First-principles data

| crystal | space group | method | remark | bulk modulus K [GPa] |
|---|---|---|---|---|
| La3Pt2Ge4 | No. 12 | PET-OMat-S (machine-learned potential) | - | 81 |
| Pt2AuCu | R-3m | EAM (force field) | - | 203 |
| ordered Cs1.5Rb0.5NaAs | No. 156 | PBEsol | - | 12 |
| ordered CaZn0.5Cd0.5As0.75P0.25 | No. 6 | MACE-MPA-0 (machine-learned potential) | - | 46 |
| Ti12Mo2FeNi | Cmmm | PET-OMat-S (machine-learned potential) | - | 121 |
| Ni3In4 | No. 12 | PBEsol | - | 94 |
| MgNi2AuN | P4/mmm | PBEsol | - | 171 |
| Co2Ga3 | No. 164 | MACE-MPA-0 (machine-learned potential) | - | 123 |
| Sc3ZnN | No. 63 | MACE-MPA-0 (machine-learned potential) | - | 85 |
| GaSnBi | No. 8 | SevenNet-l3i5 (machine-learned potential) | doubtful: it relaxed to a cell whose proportions differ from the given one's by over 8% | 41 |
| Cs2MgCl4 | No. 139 | revPBE0 | - | 14 |
| Ca4Mg | No. 114 | MEAM (force field) | - | 19 |
| Mo5Pt4 | No. 139 | PBEsol | - | 288 |
| MoRuIr6Co4 | No. 2 | r2SCAN | doubtful | 286 |
| La8P4SeS2 | C2/m | PET-OMat-S (machine-learned potential) | - | 64 |
| Mg4Pd5Au4 | No. 12 | PBEsol | - | 131 |
| SbAs3N4O4 | No. 1 | r2SCAN | - | 39 |
| Ba2InTe4 | No. 11 | PBEsol | - | 28 |
| Ti3GeC | No. 63 | PBEsol | - | 169 |
| Mo2W2Cr9 | No. 160 | PET-OMat-S (machine-learned potential) | - | 236 |
| ordered Hf1.5Zr0.5BiP | No. 156 | PET-OMat-S (machine-learned potential) | - | 111 |
| Ca2AuO2Br | No. 166 | PBEsol | - | 62 |
| BaPd2SnSb | P21/m | PBEsol | - | 82 |
| CoAlGe | No. 129 | PET-OMat-S (machine-learned potential) | - | 120 |